{"formula": "rock-salt SrO(001) surface", "case": "12.8 Å film", "xc": "PBE+D4", "remark": "doubtful: it includes the strain energy of another functional's geometry", "surface formation energy [J m⁻²]": 0.65}
{"formula": "ε-Ag3Sn(100) surface", "case": "9.8 Å film", "xc": "r2SCAN+D3(BJ)+SOC", "remark": "doubtful: it includes the strain energy of another functional's geometry", "surface formation energy [J m⁻²]": 0.99}
{"formula": "CoCu", "sg": "P-3m1", "case": "(10-10) surface, 4.4 Å film", "xc": "MEAM (force field)", "surface formation energy [J m⁻²]": 1.59}
{"formula": "PtCu5(100) surface", "sg": "C2/m, monoclinic", "case": "5.2 Å film", "xc": "DFT (PBEsol)", "surface formation energy [J m⁻²]": 1.86}
{"formula": "rutile-type SiO2(110) surface", "case": "11.9 Å film", "xc": "PBE+D3", "remark": "doubtful: it includes the strain energy of another functional's geometry", "surface formation energy [J m⁻²]": 1.57, "observed": "SiO2 (amorphous): mean surface energy 0.27 J/m² (surface enthalpy)"}
{"formula": "4H-Ag(0001) surface", "sg": "P6_3/mmc, hexagonal", "case": "4.8 Å film", "xc": "DFT-LDA", "remark": "doubtful: it includes the strain energy of another functional's geometry", "surface formation energy [J m⁻²]": 1.14, "observed": "Ag (Fm-3m): mean surface energy 1.13 J/m² (solid-vapor)"}
{"formula": "YTaO4", "sg": "P21", "case": "(100) surface, 5.1 Å film", "xc": "MACE-MPA-0 (machine-learned potential)", "surface formation energy [J m⁻²]": 0.86}
{"formula": "Au2Ag(11-20) surface", "sg": "P-3m1, trigonal", "case": "7.2 Å film", "xc": "DFT (PBEsol)", "surface formation energy [J m⁻²]": 1.20}
{"formula": "tetragonal rutile VO2(100) surface", "case": "9.2 Å film", "xc": "DFT (PBE)", "surface formation energy [J m⁻²]": 0.45}
{"formula": "Zr2NiZnAl2(010) surface", "sg": "C2/m, monoclinic", "case": "5.7 Å film", "xc": "PET-OMat-S (machine-learned potential)", "surface formation energy [J m⁻²]": 1.68}
{"formula": "B20 CoSi(001) surface", "sg": "P2_13, cubic", "case": "6.6 Å film", "xc": "DFT (PBE)", "remark": "doubtful: it includes the strain energy of another functional's geometry", "surface formation energy [J m⁻²]": 1.89}
{"formula": "AlCu(11-20) surface", "sg": "P-6m2, hexagonal", "case": "5.6 Å film", "xc": "PET-MAD-S 1.6 (machine-learned potential)", "surface formation energy [J m⁻²]": 1.34}